At the ωB97X-D3(BJ) level, gaseous SiEt3⁻ (singlet, anion of: triethylsilicon) shows a zero-point energy of 5.309 eV.
At the PBEsol level, Au (space group Fm-3m) shows a lattice constant a of 4.083 Å. Measurements on Au (Fm-3m) find a = 4.06 Å (fcc, X-ray diffraction).
At the r2SCAN+rVV10 level, XeF2 adsorbed on amorphous SiO2 with 4.1 Si-CH3 per nm² (coverage 0.69 per nm², intact) (remark: not checked against measurements; one small patch, and a learned potential made the glass; at best metastable, as a reacted form is lower in r2SCAN+rVV10) shows an adsorption energy (negative if bound) of -0.49 eV.
According to r2SCAN+rVV10, the reaction B-O + H2 → B-H + H-O of one molecule with one B-O bond in BPSG (Si28B6P4O75 model, Si:B:P = 14:3:2) (at one 1.36 Å bond picked for a low product, with the attacked B bonded to 3 O, and the leaving O to 1 B and 1 Si at an angle of 149° to the bond, at the transition state) (remark: the glass is a bond-switching model) has a Bader charge of the attacked B of 2.37 e, a Bader charge of the leaving O of -1.51 e, a Bader charge of the molecule's attacking H of -0.51 e and a Bader charge of the transferred H of 0.48 e.